DFT results

crystal  symmetry  case  functional  remark  result  observed
PtMnSe4  P2/m  -  DFT-LDA  not the ground state; doubtful: it relaxed to a cell whose proportions differ from the given one's by over 8%  largest single-site spin moment (m_max) 2.340 μB  -
hexagonal CsNdS2  P63/mmc  2 GPa  PBEsol+SOC  -  largest single-site spin moment (m_max) 2.856 μB; maximum on-site orbital magnetic moment (absolute value) 1.915 μB  -
tetragonal Rb2CrF4  I4/mmm  -  GGA-PBEsol  doubtful: two programs disagree under PBEsol  largest single-site spin moment (m_max) 3.306 μB  -
rhombohedral MoF3  R-3c  -  mBEEF  not the ground state  largest single-site spin moment (m_max) 2.653 μB  ordered moment = 3 μB (distorted ReO3 type, for Mo)
tetragonal La2MnO4  I4/mmm  16 GPa  EV93  -  largest single-site spin moment (m_max) 2.710 μB  -
monoclinic VSeBr  P21/m  4 GPa  HSE06+D3  -  largest single-site spin moment (m_max) 2.083 μB  -
trigonal MnNiPdSe6  P312  -  HISS  not the ground state  largest single-site spin moment (m_max) 3.850 μB  -
thortveitite-type Co2P2O7  -  -  HISS  -  largest single-site spin moment (m_max) 2.747 μB  -
orthorhombic ScVO2Br2  Pmm2  -  r²SCAN+D3(BJ)-ATM  -  largest single-site spin moment (m_max) 1.657 μB; enthalpy of mixing ΔH_mix from the Pmmn end members ScOBr and VOBr 17.99 meV/atom  -
Ag2CoSnS4  I-42m  +1.6% biaxial strain in the (100) plane  r²SCAN+rVV10  -  largest single-site spin moment (m_max) 2.440 μB  -
monoclinic CaMnBr6  C2  -  HSE  -  largest single-site spin moment (m_max) 3.580 μB  -
cubic Rb2VMnF6  Fm-3m  -  r²SCAN  -  largest single-site spin moment (m_max) 4.413 μB  -
cubic Ba2RuInO6  Fm-3m  (111) biaxial strain, ε = +1.5%  B1WC  not the ground state  largest single-site spin moment (m_max) 2.030 μB  -
cubic TiIrCoAl  F-43m  -  GGA-PBEsol  -  largest single-site spin moment (m_max) 0.933 μB; νH 0.309; polycrystalline longitudinal sound velocity 5.812 km/s; transverse wave speed cT in a polycrystalline solid 3.056 km/s; Debye characteristic temperature from elastic data 430.8 K  -
Sr2YFeO6  Fm-3m  -  vdW-DF-cx  not the ground state  largest single-site spin moment (m_max) 2.352 μB  -
tetragonal Tl2MnSnTe4  I-42m  -  GGA-PBEsol  -  largest single-site spin moment (m_max) 4.206 μB  -